Simulation summary

When one W atom on free-standing monolayer 1H-MoS2 with a vacancy of one Mo and three of its S neighbours (cut from the upper face) (at the transition state for passing through) is calculated with r²SCAN+rVV10, the height relative to the layer mid-plane (negative below) is -0.02 Å, the q_Bader(W) is 1.00 e, the Hirshfeld magnetic moment of W is 0.00 μB, the total spin moment of the cell is 0 μB, the shortest W–S interatomic distance is 2.34 Å and the shortest W–Mo interatomic distance is 2.82 Å.
When an In atom (neighbours O at 2.11, 2.13, 2.13, 2.28, 2.32 and 2.38 Å; nearest metal Ga at 3.06 Å; 5.18 Å from the defect) at an O vacancy (charge +1; the missing O was bonded to 1 In, 1 Ga and 1 Zn; nearest metals Ga at 1.8 Å, Zn at 1.9 Å, In at 2.4 Å, Zn at 3.3 Å and Zn at 3.4 Å) in amorphous indium gallium zinc oxide with an atomic ratio of In:Ga:Zn = 2:1:2 is calculated with HSE06 on r²SCAN geometries (remark: a learned potential made the glass; this form is never the stable one in HSE06), the local s spin magnetization inside the PAW sphere is 0.001 electrons, the p component of the local spin magnetization in the PAW sphere is 0.000 electrons and the d-projected spin population within the atomic PAW sphere is 0.000 electrons.
We ran r²SCAN+rVV10//rev-vdW-DF2 on NH3* + F* → NH2* + HF* on Ru(0001) (remark: the same calculation in rev-vdW-DF2 missed its lab check; a lower minimum lies just before the saddle) and found that its E_act vs. separately adsorbed reactants is 0.87 eV.
We ran PBEsol on rescaled r²SCAN geometries on B hopping between interstitial positions in hexagonal Ti in P6_3/mmc, #194 (remark: the same calculation in r2SCAN missed its lab check on diffusivities) and found that its energy barrier to diffusion parallel to the (001) plane uncorrected for zero-point vibrations is 1.06 eV and its energy barrier to diffusion parallel to the (001) plane with zero-point vibrational energy from r2SCAN is 1.03 eV.
We ran r²SCAN with a full core hole on an O atom (neighbours In at 2.05 Å (which has 5 O), In at 2.06 Å (4 O), In at 2.17 Å (5 O); 3.0 Å from the defect) at an O vacancy (charge +2; the missing O was bonded to 2 In, 1 Ga and 1 Zn; nearest metals In at 2.4 Å, In at 2.5 Å, Zn at 2.5 Å, Ga at 2.9 Å and Ga at 3.4 Å) in a-InGaZnO4 obtained at a quenching rate of 3 K ps⁻¹ (convolved with a 1 eV broadening function, energies calibrated on the observed peak of ZnO) (remark: such values missed their lab check; a learned potential made the glass) and found that its onset energy of the oxygen K-edge NEXAFS spectrum at the 0.25 Mb level is 530.76 eV, its intensity-weighted mean energy of the O K-edge absorption (528–548 eV) is 537.81 eV, its oxygen K-edge absorption peak energy (1st of 2 peaks) is 533.0 eV and its O K-edge photoabsorption peak location (no. 2 of 2) is 536.1 eV.
We ran rev-vdW-DF2 on Ni-terminated δ-Ni2Si(100) with Al substituted for one Si atom 3.1 Å below the surface (axes chosen so that b < a < c) and found that its vertical position of Al above the clean surface's outermost atoms is -3.09 Å, its off-centre displacement of the aluminum atom is 0.03 Å, its shortest Al–Ni distance is 2.36 Å, its q_Bader(Al) is 1.82 e and its largest host-lattice atomic displacement u_max is 0.09 Å.
We ran transition-state theory with Eckart tunneling on ωB97M-V//ωB97X-D3(BJ) on Pt(PF3)3 + H2 → PtH2(PF3)3 (gas phase, oxidative addition) (remark: this method missed its lab check on rates; part of the path wasn't followed, so the barrier may be higher; may be far slower at low pressure) and found that its log₁₀[k_∞(100 °C)/(cm³ molec⁻¹ s⁻¹)] is -14.2, its log₁₀[k_∞(200 °C)/(cm³ molec⁻¹ s⁻¹)] is -13.6, its log₁₀[k_∞(300 °C)/(cm³ molec⁻¹ s⁻¹)] is -13.1 and its log₁₀[k_∞(400 °C)/(cm³ molec⁻¹ s⁻¹)] is -12.8.
We ran B2GP-PLYP-D3(BJ)//ωB97X-D3(BJ) on dissociative electron ionisation of an isolated SnFCl molecule giving neutral SnCl, F⁺ and 2 outgoing electrons (remark: not checked against measurements) and found that its reaction threshold energy from thermochemistry at 0 K is 22.43 eV.